First-principles data

* Ca2MnSbO6 (space group C2/m), neutral Ca antisite on the Sb site, 40-atom cell: AM05 (remark: not the ground state) computed E_gap (HOMO-LUMO) 0.000 eV
* ordered BiSbSe0.5Te2.5 (space group C2/m): B1WC computed widest DOS gap near the Fermi level E_F 0.721 eV, computed E_gap (HOMO-LUMO) 0.721 eV
* pyrite platinum pernitride, substitutional Cl on the Pt site, 1 in 8: optB88-vdW (remark: doubtful: it includes the strain energy of another functional's geometry) ΔE_sub 5.08 eV
* In9GaSn2 (space group P4/mmm), neutral Sn vacancy, 24-atom cell: r2SCAN N(E) within ~0.4 eV of E_F 0.464 states/eV per atom
* Sc8As4S3 (space group C2/m), neutral Sc-site vacancy (next to 2 As and 3 S), 30-atom cell, from the pure elements: PET-MAD-S 1.6 (machine-learned potential) E_form 2.38 eV
* cesium hexabromotungstate(IV) (space group Fm-3m), (111) surface plane, 12.2 Å film: PET-OMat-S (machine-learned potential) surface energy per unit area 0.04 J/m²
* CsICl6 (space group R-3m): HSE06 computed E_g^dir 3.086 eV
* InGa5TeSe5, atomically thin sheet: r²SCAN+rVV10 (remark: doubtful) EA 3.72 eV
* LuMn4Al8 (space group C2/m), Ni substituting for Al (14-fold site), 1 in 16: r2SCAN cell parameter a 9.963 angstrom, unit-cell parameter b 8.630 angstrom, c-axis length 4.854 angstrom, mean distance between the dopant and its 14 nearest neighbours 2.803 angstrom, change in cell volume per atom -1.076 %
* Ir4Ag2Rh (space group Cmcm): HSE06 (remark: doubtful: it includes the strain energy of another functional's geometry) ΔH_f 0.30 eV/atom
* RhPt4 (space group I4/m): LDA N(E) within ~0.4 eV of E_F 1.607 states/eV per atom
* Pt3PdNi4 (space group P4mm), Cu substituting for Ni (site 2 of 4), 12.5% Cu: PBEsol N(E) within ~0.4 eV of E_F 1.412 states/eV per atom, electron spin polarization in an energy window around E_F -37.11 %, total magnetization of the cell 7.16 μ_B, maximum local spin moment 0.803 μ_B